DFT results

V_O near the a-HfO₂/a-InGaZnO₄ interface, at a depth of 2.7 Å in amorphous InGaZnO₄ from interface 1, with 1 Ga, 1 In and 1 Zn nearest neighbors / HISS (remark: one site in one model; shallow levels aren't counted; a lower structure may be missing) / equilibrium trap charge state with E_F at E_v of a-InGaZnO₄ 2 e / stable charge state at the CBM of amorphous InGaZnO₄ 0.00 e